Calculated properties

ZrNb3C4 in Pmmm by AM05 → heat of formation -0.7 eV per atom